DFT results

ωB97M-V//ωB97X-D3(BJ) run on gas-phase dissociation PCl5⁺ (in loosely held pieces) → PCl4 + Cl⁺ (remark: not checked against measurements) finished: dissociation energy at 0 K = 6.27 eV
ωB97M-V//ωB97X-D3(BJ) run on gas-phase dissociation SiMe2Et⁺ → SiMeEt + CH3⁺ (remark: not checked against measurements) finished: dissociation energy at 0 K = 6.33 eV
ωB97M-V//ωB97X-D3(BJ) run on dissociation of As(O)H2⁻ into As(O)H and H⁻ in the gas phase (remark: not checked against measurements) finished: dissociation energy at 0 K = 3.09 eV
ωB97M-V//ωB97X-D3(BJ) run on the gas-phase dissociation CBr2I⁻ → CBr2⁻ + I (remark: not checked against measurements) finished: dissociation energy at 0 K = 2.07 eV
ωB97M-V//ωB97X-D3(BJ) run on gas-phase dissociation AlMe2(nPr)⁺ → AlMe2⁺ + nPr (remark: not checked against measurements) finished: dissociation energy at 0 K = 1.16 eV
ωB97M-V//ωB97X-D3(BJ) run on dissociation of Cr(CO)5⁺ into Cr(CO)4⁺ and CO in the gas phase (remark: not checked against measurements; far from the other functionals; a ground state's spin is unsure) finished: dissociation energy at 0 K = 0.34 eV
ωB97M-V//ωB97X-D3(BJ) run on the gas-phase dissociation CF3C≡CH⁺ → CF3CC + H⁺, parent molecule: 3,3,3-trifluoropropyne (remark: not checked against measurements) finished: dissociation energy at 0 K = 7.69 eV
ωB97M-V//ωB97X-D3(BJ) run on gas-phase dissociation ZrCl4(NMe3)⁻ → ZrCl3(NMe3)⁻ + Cl (remark: not checked against measurements; a ground state's spin is unsure) finished: dissociation energy at 0 K = 5.36 eV
ωB97M-V//ωB97X-D3(BJ) run on gas-phase dissociation NiCl2(py)⁺ → NiCl(py)⁺ + Cl, py: pyridine (remark: not checked against measurements; a ground state's spin is unsure; spin-contaminated) finished: dissociation energy at 0 K = 1.20 eV
ωB97M-V//ωB97X-D3(BJ) run on gas-phase dissociation Si(nPr)F2⁺ → SiF2⁺ + nPr (remark: not checked against measurements) finished: dissociation energy at 0 K = 5.24 eV
ωB97M-V//ωB97X-D3(BJ) run on reaction SnCl⁻(g) → Sn(g) + Cl⁻(g) (remark: not checked against measurements; an atom's spin-orbit lowering may be too small) finished: dissociation energy at 0 K = 1.60 eV
ωB97M-V//ωB97X-D3(BJ) run on the gas-phase dissociation AlH2(OH)⁺ → AlH(OH) + H⁺ (remark: not checked against measurements) finished: dissociation energy at 0 K = 6.68 eV